Simulation summary

compound & space group & case & theory & calculated band gap E$_{g}$ [eV] \\
\hline
monoclinic W$_{3}$MoSe$_{2}$Te$_{6}$ & Pm, no. 6 & +0.5% biaxial strain in the (001) plane & PBE+D3(BJ) & 0.0 \\